At the HSE06 level, interstitial O next to interstitial O in cubic Y2O3 (Ia-3) (in its lowest form at each charge) (remark: not checked against measurements) shows an algebraically smallest eigenvalue of P_ij, the elastic dipole tensor, in the -2 charge state with E_F at the valence-band edge (positive if the crystal expands) of 12.7 eV, a second-largest principal value of the elastic dipole tensor P_ij at q = -2 with the Fermi level at the valence band edge (positive sign for expansion) of 16.6 eV and an elastic dipole tensor, max. principal value (q = -2, E_F at VBM, > 0 for expansion) of 22.1 eV.
At the HSE06 level, La on Zr's site in ZrSiO4 (I41/amd) (in its lowest form at each charge) (remark: not checked against measurements) shows an algebraically smallest eigenvalue of P_ij, the elastic dipole tensor, in the -1 charge state with E_F at the valence-band edge (positive if the crystal expands) of 24.4 eV, a second-largest principal value of the elastic dipole tensor P_ij at q = -1 with the Fermi level at the valence band edge (positive sign for expansion) of 24.4 eV and an elastic dipole tensor, max. principal value (q = -1, E_F at VBM, > 0 for expansion) of 26.2 eV.
At the r²SCAN level, a complex of a B dopant on a Si site and a B dopant on a Si site in 3C-SiC (F-43m) (ground-state structure at each charge state q) (remark: the pair may not be bound; not checked against measurements) shows an algebraically smallest eigenvalue of P_ij, the elastic dipole tensor, in the -2 charge state with E_F at the valence-band edge (positive if the crystal expands) of -16.9 eV, a second-largest principal value of the elastic dipole tensor P_ij at q = -2 with the Fermi level at the valence band edge (positive sign for expansion) of -16.9 eV and an elastic dipole tensor, max. principal value (q = -2, E_F at VBM, > 0 for expansion) of -16.5 eV.
According to DD-r2SCAN, a complex of a F dopant on an O site and a N dopant on an O site in alpha-Al2O3 (ground-state structure at each charge state q) (remark: not checked against measurements) has an algebraically smallest eigenvalue of P_ij, the elastic dipole tensor, in the 0 charge state (positive if the crystal expands) of 3.9 eV, a P_2 (q = 0), elastic dipole tensor eigenvalue with P_1 ≤ P_2 ≤ P_3 (positive for expansion) of 6.9 eV and a largest principal value of the elastic dipole tensor in charge state 0 (positive for lattice expansion) of 8.9 eV.
At the HSE06 level, Zn on Si's site next to interstitial Li in diamond cubic Si (Fd-3m) (in its lowest form at each charge) shows an algebraically smallest eigenvalue of P_ij, the elastic dipole tensor, in the -1 charge state with E_F at the valence-band edge (positive if the crystal expands) of 4.1 eV, a second-largest principal value of the elastic dipole tensor P_ij at q = -1 with the Fermi level at the valence band edge (positive sign for expansion) of 4.1 eV and an elastic dipole tensor, max. principal value (q = -1, E_F at VBM, > 0 for expansion) of 5.6 eV.
According to PBEsol, an Au dopant on a Ti site in TiN (remark: not checked against measurements) has a lowest principal elastic dipole moment (positive sign: defect expands the lattice) of 13.9 eV, an intermediate principal elastic dipole component (sign convention: positive = expansive) of 13.9 eV and a largest principal value of the elastic dipole tensor (positive for lattice expansion) of 14.8 eV.
At the HSE06 level, a complex of an As antisite on the Ga site and a H interstitial in GaAs (ground-state structure at each charge state q) shows an algebraically smallest eigenvalue of P_ij, the elastic dipole tensor, in the +1 charge state with E_F at the valence-band edge (positive if the crystal expands) of 2.8 eV, a second-largest principal value of the elastic dipole tensor P_ij at q = +1 with the Fermi level at the valence band edge (positive sign for expansion) of 2.8 eV and an elastic dipole tensor, max. principal value (q = +1, E_F at VBM, > 0 for expansion) of 10.3 eV.
According to HSE06, a vacancy of Sc next to interstitial H in cubic Sc2O3 (Ia-3) (in its lowest form at each charge) (remark: not checked against measurements) has an algebraically smallest eigenvalue of P_ij, the elastic dipole tensor, in the 0 charge state (positive if the crystal expands) of -2.3 eV, a P_2 (q = 0), elastic dipole tensor eigenvalue with P_1 ≤ P_2 ≤ P_3 (positive for expansion) of 8.1 eV and a largest principal value of the elastic dipole tensor in charge state 0 (positive for lattice expansion) of 11.1 eV.
According to HSE06, Tc on Si's site in α-quartz SiO2 (P3221) (in its lowest form at each charge) (remark: the spin is unsure; the supercell may bias an open shell's anisotropy; not checked against measurements) has an algebraically smallest eigenvalue of P_ij, the elastic dipole tensor, in the 0 charge state (positive if the crystal expands) of 1.2 eV, a P_2 (q = 0), elastic dipole tensor eigenvalue with P_1 ≤ P_2 ≤ P_3 (positive for expansion) of 1.4 eV and a largest principal value of the elastic dipole tensor in charge state 0 (positive for lattice expansion) of 5.4 eV.
According to HSE06, a C interstitial in rutile GeO2 (in the most stable geometry along its diffusion pathway) (remark: not checked against measurements) has an algebraically smallest eigenvalue of P_ij, the elastic dipole tensor, in the +4 charge state with E_F at the valence-band edge (positive if the crystal expands) of 12.8 eV, a second-largest principal value of the elastic dipole tensor P_ij at q = +4 with the Fermi level at the valence band edge (positive sign for expansion) of 18.8 eV and an elastic dipole tensor, max. principal value (q = +4, E_F at VBM, > 0 for expansion) of 35.5 eV.
At the r²SCAN level, Nb on C's site in C (Fd-3m) (in its lowest form at each charge) shows an algebraically smallest eigenvalue of P_ij, the elastic dipole tensor, in the 0 charge state (positive if the crystal expands) of 40.3 eV, a P_2 (q = 0), elastic dipole tensor eigenvalue with P_1 ≤ P_2 ≤ P_3 (positive for expansion) of 40.3 eV and a largest principal value of the elastic dipole tensor in charge state 0 (positive for lattice expansion) of 50.3 eV.
At the r²SCAN level, an aluminum–nitrogen divacancy in AlN (ground-state structure at each charge state q) (remark: not checked against measurements) shows an algebraically smallest eigenvalue of P_ij, the elastic dipole tensor, in the 0 charge state (positive if the crystal expands) of 6.8 eV, a P_2 (q = 0), elastic dipole tensor eigenvalue with P_1 ≤ P_2 ≤ P_3 (positive for expansion) of 11.4 eV and a largest principal value of the elastic dipole tensor in charge state 0 (positive for lattice expansion) of 14.2 eV.
According to HSE06, a Rh dopant on a Hf site in monoclinic HfZrO4 (Pc) (chemically ordered alloy, most stable configuration at every charge state) (remark: not checked against measurements) has an algebraically smallest eigenvalue of P_ij, the elastic dipole tensor, in the -1 charge state with E_F at the valence-band edge (positive if the crystal expands) of -1.9 eV, a second-largest principal value of the elastic dipole tensor P_ij at q = -1 with the Fermi level at the valence band edge (positive sign for expansion) of 0.0 eV and an elastic dipole tensor, max. principal value (q = -1, E_F at VBM, > 0 for expansion) of 6.8 eV.
At the PBEsol level, a H interstitial in CdTe (in the most stable geometry along its diffusion pathway) (remark: not checked against measurements) shows an algebraically smallest eigenvalue of P_ij, the elastic dipole tensor, in the +1 charge state with E_F at the valence-band edge (positive if the crystal expands) of 5.0 eV, a second-largest principal value of the elastic dipole tensor P_ij at q = +1 with the Fermi level at the valence band edge (positive sign for expansion) of 5.0 eV and an elastic dipole tensor, max. principal value (q = +1, E_F at VBM, > 0 for expansion) of 5.9 eV.
At the r²SCAN level, a Sc dopant on a Ga site in GaN (ground-state structure at each charge state q) (remark: not checked against measurements) shows an algebraically smallest eigenvalue of P_ij, the elastic dipole tensor, in the 0 charge state (positive if the crystal expands) of 5.1 eV, a P_2 (q = 0), elastic dipole tensor eigenvalue with P_1 ≤ P_2 ≤ P_3 (positive for expansion) of 7.8 eV and a largest principal value of the elastic dipole tensor in charge state 0 (positive for lattice expansion) of 7.8 eV.
At the DD-r2SCAN level, interstitial O next to interstitial O in diamond-cubic Ge (Fd-3m) (in its lowest form at each charge) shows an algebraically smallest eigenvalue of P_ij, the elastic dipole tensor, in the 0 charge state (positive if the crystal expands) of 5.3 eV, a P_2 (q = 0), elastic dipole tensor eigenvalue with P_1 ≤ P_2 ≤ P_3 (positive for expansion) of 10.0 eV and a largest principal value of the elastic dipole tensor in charge state 0 (positive for lattice expansion) of 15.1 eV.
At the HSE06 level, a complex of a La dopant on an In site and an In vacancy in c-In2O3 (in the most stable geometry along its diffusion pathway) (remark: a rival form or path lies close; not checked against measurements) shows an algebraically smallest eigenvalue of P_ij, the elastic dipole tensor, in the -3 charge state with E_F at the valence-band edge (positive if the crystal expands) of 16.9 eV, a second-largest principal value of the elastic dipole tensor P_ij at q = -3 with the Fermi level at the valence band edge (positive sign for expansion) of 24.5 eV and an elastic dipole tensor, max. principal value (q = -3, E_F at VBM, > 0 for expansion) of 26.4 eV.
According to r²SCAN, interstitial Br in monoclinic HfO2 (P21/c) (in the lowest form on its migration path) (remark: a rival form or path lies close; not checked against measurements) has an algebraically smallest eigenvalue of P_ij, the elastic dipole tensor, in the +1 charge state with E_F at the valence-band edge (positive if the crystal expands) of 10.7 eV, a second-largest principal value of the elastic dipole tensor P_ij at q = +1 with the Fermi level at the valence band edge (positive sign for expansion) of 22.1 eV and an elastic dipole tensor, max. principal value (q = +1, E_F at VBM, > 0 for expansion) of 39.9 eV.
According to DD-r2SCAN, a vacancy of O in HfSiO4 (I41/amd) (in its lowest form at each charge) (remark: the spin is unsure; not checked against measurements) has an algebraically smallest eigenvalue of P_ij, the elastic dipole tensor, in the -2 charge state with E_F at the valence-band edge (positive if the crystal expands) of -1.6 eV, a second-largest principal value of the elastic dipole tensor P_ij at q = -2 with the Fermi level at the valence band edge (positive sign for expansion) of 1.8 eV and an elastic dipole tensor, max. principal value (q = -2, E_F at VBM, > 0 for expansion) of 8.3 eV.
At the HSE06 level, a complex of an O dopant on a N site and an O interstitial in beta-Si3N4 (ground-state structure at each charge state q) (remark: the supercell may bias an open shell's anisotropy; not checked against measurements) shows an algebraically smallest eigenvalue of P_ij, the elastic dipole tensor, in the 0 charge state (positive if the crystal expands) of -0.2 eV, a P_2 (q = 0), elastic dipole tensor eigenvalue with P_1 ≤ P_2 ≤ P_3 (positive for expansion) of 6.1 eV and a largest principal value of the elastic dipole tensor in charge state 0 (positive for lattice expansion) of 8.3 eV.
At the HSE06 level, a complex of a Cu dopant on a Zn site and a H interstitial in ZnO (ground-state structure at each charge state q) (remark: not checked against measurements) shows an algebraically smallest eigenvalue of P_ij, the elastic dipole tensor, in the +1 charge state with E_F at the valence-band edge (positive if the crystal expands) of 3.4 eV, a second-largest principal value of the elastic dipole tensor P_ij at q = +1 with the Fermi level at the valence band edge (positive sign for expansion) of 9.2 eV and an elastic dipole tensor, max. principal value (q = +1, E_F at VBM, > 0 for expansion) of 9.7 eV.
At the DD-r2SCAN level, N on O's site next to interstitial H in MgO (Fm-3m) (in its lowest form at each charge) (remark: the supercell may bias an open shell's anisotropy; not checked against measurements) shows an algebraically smallest eigenvalue of P_ij, the elastic dipole tensor, in the +1 charge state with E_F at the valence-band edge (positive if the crystal expands) of 4.8 eV, a second-largest principal value of the elastic dipole tensor P_ij at q = +1 with the Fermi level at the valence band edge (positive sign for expansion) of 5.9 eV and an elastic dipole tensor, max. principal value (q = +1, E_F at VBM, > 0 for expansion) of 11.2 eV.
At the HSE06 level, a vacancy of Ga next to a vacancy of O in InGaZnO4 (P2/m) (with its cations ordered, in its lowest form at each charge) (remark: the supercell may bias an open shell's anisotropy; not checked against measurements) shows an algebraically smallest eigenvalue of P_ij, the elastic dipole tensor, in the 0 charge state (positive if the crystal expands) of 2.0 eV, a P_2 (q = 0), elastic dipole tensor eigenvalue with P_1 ≤ P_2 ≤ P_3 (positive for expansion) of 6.5 eV and a largest principal value of the elastic dipole tensor in charge state 0 (positive for lattice expansion) of 8.1 eV.
According to HSE06, Mg on Zr's site next to interstitial H in monoclinic ZrO2 (P21/c) (in its lowest form at each charge) (remark: the pair may not be bound; not checked against measurements) has an algebraically smallest eigenvalue of P_ij, the elastic dipole tensor, in the -3 charge state with E_F at the valence-band edge (positive if the crystal expands) of -2.9 eV, a second-largest principal value of the elastic dipole tensor P_ij at q = -3 with the Fermi level at the valence band edge (positive sign for expansion) of 1.8 eV and an elastic dipole tensor, max. principal value (q = -3, E_F at VBM, > 0 for expansion) of 15.3 eV.
At the DD-r2SCAN level, a complex of interstitial O and interstitial O in hexagonal La2O3 (ground-state structure at each charge state q) (remark: the pair may not be bound; not checked against measurements) shows an algebraically smallest eigenvalue of P_ij, the elastic dipole tensor, in the 0 charge state (positive if the crystal expands) of 12.8 eV, a P_2 (q = 0), elastic dipole tensor eigenvalue with P_1 ≤ P_2 ≤ P_3 (positive for expansion) of 13.9 eV and a largest principal value of the elastic dipole tensor in charge state 0 (positive for lattice expansion) of 22.5 eV.
According to DD-r2SCAN, a complex of a Cu vacancy and a H interstitial in cubic Cu2O (Pn-3m) (ground-state structure at each charge state q) (remark: not checked against measurements) has an algebraically smallest eigenvalue of P_ij, the elastic dipole tensor, in the 0 charge state (positive if the crystal expands) of -12.9 eV, a P_2 (q = 0), elastic dipole tensor eigenvalue with P_1 ≤ P_2 ≤ P_3 (positive for expansion) of -10.8 eV and a largest principal value of the elastic dipole tensor in charge state 0 (positive for lattice expansion) of -10.8 eV.
According to r²SCAN, a S dopant on a Sc site in L12 Al3Sc (remark: not checked against measurements) has a lowest principal elastic dipole moment (positive sign: defect expands the lattice) of -0.5 eV, an intermediate principal elastic dipole component (sign convention: positive = expansive) of 6.0 eV and a largest principal value of the elastic dipole tensor (positive for lattice expansion) of 6.0 eV.
At the HSE06 level, a Be vacancy in alpha-BeO (ground-state structure at each charge state q) (remark: not checked against measurements) shows an algebraically smallest eigenvalue of P_ij, the elastic dipole tensor, in the -2 charge state with E_F at the valence-band edge (positive if the crystal expands) of -1.2 eV, a second-largest principal value of the elastic dipole tensor P_ij at q = -2 with the Fermi level at the valence band edge (positive sign for expansion) of 12.3 eV and an elastic dipole tensor, max. principal value (q = -2, E_F at VBM, > 0 for expansion) of 12.3 eV.
According to r²SCAN, a substitutional Ta atom in Ru (remark: the same calculation in PBEsol missed its lab check) has a lowest principal elastic dipole moment (positive sign: defect expands the lattice) of 7.9 eV, an intermediate principal elastic dipole component (sign convention: positive = expansive) of 7.9 eV and a largest principal value of the elastic dipole tensor (positive for lattice expansion) of 10.5 eV.
According to DD-r2SCAN, a Si dopant on a Ga site in CuAu-type InGaAs2 (chemically ordered alloy, most stable configuration at every charge state) (remark: not checked against measurements) has an algebraically smallest eigenvalue of P_ij, the elastic dipole tensor, in the +1 charge state with E_F at the valence-band edge (positive if the crystal expands) of -2.3 eV, a second-largest principal value of the elastic dipole tensor P_ij at q = +1 with the Fermi level at the valence band edge (positive sign for expansion) of -0.1 eV and an elastic dipole tensor, max. principal value (q = +1, E_F at VBM, > 0 for expansion) of -0.1 eV.
At the PBEsol level, a Si-vacancy complex in hcp Ti (in the most stable geometry along its diffusion pathway) (remark: a rival form or path lies close; this method missed its lab check) shows a lowest principal elastic dipole moment (positive sign: defect expands the lattice) of -12.6 eV, an intermediate principal elastic dipole component (sign convention: positive = expansive) of -10.4 eV and a largest principal value of the elastic dipole tensor (positive for lattice expansion) of -7.2 eV.
According to DD-r2SCAN, Zr on Ga's site in β-Ga2O3 (C2/m) (in its lowest form at each charge) (remark: not checked against measurements) has an algebraically smallest eigenvalue of P_ij, the elastic dipole tensor, in the +1 charge state with E_F at the valence-band edge (positive if the crystal expands) of 9.4 eV, a second-largest principal value of the elastic dipole tensor P_ij at q = +1 with the Fermi level at the valence band edge (positive sign for expansion) of 10.9 eV and an elastic dipole tensor, max. principal value (q = +1, E_F at VBM, > 0 for expansion) of 11.8 eV.